Relaxed structures from a DFT study of B on Si's site next to Be on Si's site in SiC (P63mc)

They can include metastable forms and reference structures, such as a clean host or a free molecule. Learned potentials proposed many of the starting structures, and made any amorphous part.

A periodic cell (BBeC200Si198, charge -2, net moment 1 μB), relaxed in r2SCAN:
400
Lattice="15.3893 0 0 -7.6947 13.3275 0 0 0 20.1545" pbc="T T T"
Si 0 0.002 0.003
Si 3.077 0.002 0.004
Si 6.156 0.001 0.003
Si 9.234 0.001 0.005
Si 12.312 0.004 0.007
Si -1.539 2.667 0.006
Si 1.538 2.667 0.003
Si 4.615 2.666 0.004
Si 7.695 2.666 0.004
Si 10.775 2.666 0.008
Si -3.077 5.331 0.006
Si -0.001 5.331 0.006
Si 3.077 5.331 0.004
Si 6.156 5.331 0.003
Si 9.235 5.331 0.005
Si -4.616 7.996 0.003
Si -1.538 7.995 0.006
Si 1.538 7.996 0.006
Si 4.616 7.997 0.003
Si 7.695 7.997 0.002
Si -6.156 10.663 0.002
Si -3.078 10.662 0.003
Si 0 10.662 0.004
Si 3.078 10.663 0.004
Si 6.156 10.664 0.003
C 0 0.001 1.888
C 3.077 0.002 1.892
C 6.156 0 1.891
C 9.234 0.001 1.891
C 12.313 0.006 1.896
C -1.537 2.668 1.891
C 1.539 2.667 1.887
C 4.615 2.665 1.892
C 7.695 2.666 1.89
C 10.776 2.666 1.894
C -3.078 5.331 1.89
C 0 5.33 1.89
C 3.077 5.331 1.89
C 6.156 5.331 1.89
C 9.234 5.331 1.89
C -4.617 7.997 1.889
C -1.537 7.995 1.892
C 1.537 7.995 1.893
C 4.617 7.997 1.89
C 7.695 7.997 1.89
C -6.156 10.663 1.889
C -3.077 10.662 1.89
C 0 10.662 1.891
C 3.078 10.664 1.892
C 6.156 10.664 1.89
Si 0.001 1.781 2.527
Si 3.072 1.781 2.532
Si 6.155 1.778 2.526
Si 9.237 1.779 2.531
Si 12.318 1.786 2.544
Si -1.539 4.445 2.536
Si 1.536 4.442 2.532
Si 4.616 4.443 2.525
Si 7.696 4.443 2.526
Si 10.776 4.442 2.535
Si -3.077 7.106 2.53
Si -0.001 7.101 2.537
Si 3.077 7.107 2.526
Si 6.156 7.108 2.523
Si 9.235 7.107 2.525
Si -4.617 9.772 2.524
Si -1.538 9.77 2.527
Si 1.539 9.773 2.527
Si 4.617 9.775 2.524
Si 7.695 9.774 2.523
Si -6.157 12.441 2.525
Si -3.079 12.44 2.525
Si 0.001 12.44 2.526
Si 3.08 12.443 2.529
Si 6.156 12.443 2.527
C 0.006 1.777 4.409
C 3.069 1.783 4.426
C 6.153 1.778 4.418
C 9.237 1.779 4.415
C 12.326 1.791 4.439
C -1.539 4.449 4.417
C 1.538 4.442 4.418
C 4.616 4.443 4.417
C 7.694 4.443 4.417
C 10.773 4.443 4.419
C -3.078 7.106 4.413
C 0.001 7.095 4.43
C 3.078 7.108 4.417
C 6.156 7.109 4.416
C 9.233 7.108 4.416
C -4.617 9.774 4.416
C -1.538 9.77 4.419
C 1.54 9.772 4.419
C 4.617 9.775 4.417
C 7.694 9.774 4.416
C -6.156 12.44 4.416
C -3.08 12.44 4.418
C 0.001 12.439 4.418
C 3.083 12.444 4.421
C 6.157 12.441 4.417
Si -0.001 0.009 5.045
Si 3.074 0.006 5.046
Si 6.155 0.001 5.042
Si 9.236 0.007 5.048
Si 4.61 2.666 5.046
Si 7.699 2.664 5.045
Si 3.072 5.328 5.045
Si 6.156 5.329 5.042
Si 9.24 5.327 5.047
Si -4.611 7.992 5.044
Si 1.534 7.989 5.048
Si 4.615 7.996 5.042
Si 7.697 7.996 5.042
Si -6.155 10.663 5.041
Si -3.077 10.66 5.042
Si -0.001 10.66 5.044
Si 3.078 10.666 5.044
Si 6.156 10.667 5.042
Si 12.318 0.017 5.053
Si -1.518 2.694 5.082
Si 1.52 2.677 5.081
Si 10.782 2.675 5.087
Si -0.003 5.306 5.091
Si 12.311 5.322 5.084
Si -1.54 7.984 5.052
C 3.068 0.01 6.931
C 6.153 0 6.93
C 12.324 0.023 6.934
C -1.26 2.668 6.931
C 4.601 2.669 6.931
C 7.687 2.667 6.93
C 10.771 2.663 6.932
C -3.078 5.329 6.927
C 3.078 5.332 6.928
C 6.154 5.332 6.929
C 9.233 5.331 6.929
C -1.53 7.975 6.934
C 1.535 7.981 6.932
C 4.616 7.996 6.929
C 7.693 7.997 6.929
C 10.77 7.997 6.929
C -6.156 10.661 6.929
C -3.078 10.659 6.93
C 0.001 10.657 6.931
C 3.08 10.664 6.93
C 6.155 10.664 6.93
C -7.691 13.321 6.928
C 1.542 13.324 6.933
C 1.467 2.711 6.961
C 0.003 5.221 6.97
Si 10.802 6.196 7.549
Si 1.516 0.928 7.556
Si 4.61 0.893 7.556
Si 7.698 0.89 7.555
Si 10.782 0.93 7.555
Si 13.869 0.933 7.572
Si 9.263 3.542 7.551
B -0.002 3.567 7.561
Si 3.035 3.556 7.557
Si 6.149 3.553 7.557
Be 12.139 3.662 7.638
Si -1.543 6.145 7.553
Si 1.508 6.177 7.556
Si 4.611 6.216 7.557
Si 7.701 6.214 7.556
Si -3.071 8.868 7.555
Si -0.005 8.87 7.556
Si 3.072 8.879 7.557
Si 6.155 8.886 7.558
Si 9.238 8.881 7.557
Si -1.539 11.548 7.557
Si -4.62 11.556 7.557
Si 1.539 11.554 7.557
Si 4.62 11.569 7.559
Si 7.695 11.554 7.559
C 0.001 3.556 9.338
C 1.536 0.889 9.452
C 4.615 0.889 9.453
C 7.694 0.888 9.454
C 10.772 0.889 9.456
C 13.85 0.888 9.458
C 3.076 3.556 9.453
C 6.154 3.554 9.454
C 9.233 3.553 9.453
C 12.305 3.555 9.455
C -1.541 6.214 9.453
C 1.54 6.218 9.453
C 4.616 6.22 9.454
C 7.694 6.219 9.454
C 10.773 6.218 9.452
C -3.077 8.883 9.453
C -0.001 8.882 9.454
C 3.077 8.885 9.454
C 6.155 8.886 9.455
C 9.234 8.885 9.454
C -1.54 11.55 9.454
C -4.617 11.551 9.454
C 1.538 11.55 9.455
C 4.617 11.552 9.455
C 7.694 11.551 9.455
Si -1.543 2.702 10.005
Si 1.504 2.685 10.032
Si -0.006 5.298 10.029
Si -0.005 0.009 10.07
Si 3.07 0.005 10.069
Si 6.155 0.002 10.072
Si 9.24 0.005 10.071
Si 12.312 0.011 10.069
Si 4.609 2.669 10.069
Si 7.701 2.669 10.07
Si 10.803 2.68 10.056
Si 3.072 5.329 10.07
Si 6.156 5.331 10.072
Si 9.241 5.327 10.067
Si 12.316 5.298 10.053
Si -1.54 7.979 10.066
Si 1.536 7.988 10.069
Si 4.615 7.996 10.073
Si 7.696 7.995 10.072
Si 10.775 7.986 10.069
Si -6.157 10.662 10.073
Si -3.079 10.658 10.071
Si 0 10.658 10.072
Si 3.078 10.663 10.072
Si 6.155 10.665 10.073
C -1.532 2.668 11.943
C 1.533 2.669 11.947
C 0 5.324 11.947
C 0 0 11.965
C 3.076 0 11.963
C 6.155 0 11.965
C 9.232 0 11.966
C 12.311 0.001 11.965
C 4.615 2.666 11.964
C 7.693 2.665 11.966
C 10.768 2.664 11.967
C -3.079 5.335 11.966
C 3.078 5.331 11.965
C 6.155 5.331 11.966
C 9.233 5.331 11.965
C -4.617 7.997 11.965
C -1.54 7.995 11.963
C 1.538 7.995 11.964
C 4.616 7.997 11.966
C 7.694 7.997 11.966
C -6.156 10.662 11.966
C -3.079 10.662 11.965
C -0.001 10.661 11.965
C 3.077 10.662 11.966
C 6.155 10.662 11.966
Si -0.006 1.786 12.579
Si 3.068 1.782 12.581
Si 6.154 1.778 12.591
Si 9.237 1.78 12.591
Si 12.318 1.787 12.577
Si -1.54 4.438 12.577
Si 1.532 4.44 12.581
Si 4.614 4.443 12.591
Si 7.697 4.442 12.591
Si 10.778 4.44 12.587
Si -3.077 7.102 12.589
Si -0.002 7.097 12.581
Si 3.076 7.106 12.591
Si 6.155 7.107 12.593
Si 9.235 7.105 12.591
Si -4.617 9.771 12.592
Si -1.539 9.769 12.591
Si 1.538 9.771 12.591
Si 4.616 9.774 12.593
Si 7.694 9.774 12.593
Si -6.158 12.442 12.591
Si -3.08 12.44 12.591
Si 0 12.439 12.592
Si 3.079 12.443 12.591
Si 6.155 12.443 12.591
C 0 1.778 14.486
C 3.075 1.778 14.486
C 6.154 1.777 14.491
C 9.232 1.776 14.493
C 12.313 1.778 14.486
C -1.539 4.442 14.486
C 1.538 4.442 14.487
C 4.616 4.443 14.491
C 7.694 4.442 14.492
C 10.772 4.443 14.492
C -3.078 7.11 14.492
C 0 7.106 14.486
C 3.078 7.108 14.491
C 6.155 7.108 14.492
C 9.233 7.108 14.492
C -4.617 9.774 14.492
C -1.539 9.773 14.491
C 1.538 9.773 14.491
C 4.616 9.774 14.492
C 7.694 9.774 14.492
C -6.156 12.439 14.491
C -3.079 12.439 14.491
C -0.001 12.439 14.492
C 3.077 12.44 14.492
C 6.155 12.439 14.491
Si -0.001 0.003 15.11
Si 3.076 0.002 15.11
Si 6.155 0 15.112
Si 9.233 0.001 15.113
Si 12.312 0.004 15.11
Si -1.539 2.667 15.107
Si 1.536 2.666 15.108
Si 4.614 2.665 15.11
Si 7.695 2.665 15.113
Si 10.774 2.666 15.109
Si -3.077 5.33 15.109
Si -0.002 5.329 15.108
Si 3.075 5.33 15.11
Si 6.155 5.33 15.113
Si 9.235 5.33 15.112
Si -4.616 7.996 15.113
Si -1.539 7.995 15.11
Si 1.537 7.995 15.11
Si 4.616 7.996 15.113
Si 7.695 7.996 15.113
Si -6.156 10.663 15.113
Si -3.078 10.662 15.112
Si -0.001 10.662 15.113
Si 3.077 10.663 15.113
Si 6.155 10.664 15.113
C 0 0.001 17.003
C 3.078 0.001 17.003
C 6.155 0 17.005
C 9.233 0 17.005
C 12.311 0.001 17.003
C -1.539 2.666 17.002
C 1.538 2.666 17.002
C 4.616 2.666 17.003
C 7.694 2.666 17.005
C 10.773 2.665 17.003
C -3.078 5.331 17.003
C 0 5.331 17.002
C 3.077 5.331 17.003
C 6.155 5.331 17.005
C 9.233 5.331 17.005
C -4.617 7.997 17.005
C -1.538 7.996 17.004
C 1.538 7.997 17.003
C 4.616 7.997 17.005
C 7.694 7.997 17.005
C -6.156 10.663 17.004
C -3.078 10.662 17.004
C 0 10.662 17.005
C 3.078 10.663 17.005
C 6.155 10.663 17.005
Si 1.538 0.89 17.634
Si 4.616 0.889 17.635
Si 7.695 0.889 17.636
Si 10.773 0.89 17.636
Si 13.85 0.891 17.635
Si -0.001 3.554 17.634
Si 3.077 3.554 17.634
Si 6.155 3.554 17.636
Si 9.235 3.554 17.636
Si 12.312 3.554 17.635
Si -1.539 6.219 17.635
Si 1.538 6.219 17.635
Si 4.616 6.219 17.635
Si 7.695 6.219 17.636
Si 10.773 6.219 17.636
Si -3.077 8.884 17.636
Si 0 8.885 17.636
Si 3.077 8.885 17.636
Si 6.155 8.886 17.636
Si 9.234 8.885 17.636
Si -4.617 11.552 17.635
Si -1.539 11.551 17.636
Si 1.539 11.551 17.636
Si 4.616 11.553 17.636
Si 7.694 11.552 17.635
C 1.539 0.889 19.53
C 4.617 0.889 19.531
C 7.695 0.889 19.532
C 10.773 0.889 19.533
C 13.85 0.89 19.531
C 0 3.555 19.53
C 3.078 3.555 19.53
C 6.155 3.554 19.532
C 9.235 3.554 19.533
C 12.312 3.554 19.531
C -1.539 6.22 19.531
C 1.539 6.22 19.531
C 4.616 6.22 19.531
C 7.695 6.22 19.531
C 10.773 6.22 19.531
C -3.077 8.885 19.532
C 0 8.885 19.532
C 3.077 8.886 19.533
C 6.155 8.886 19.531
C 9.234 8.886 19.531
C -4.617 11.552 19.532
C -1.539 11.551 19.532
C 1.539 11.551 19.532
C 4.616 11.553 19.533
C 7.695 11.551 19.53
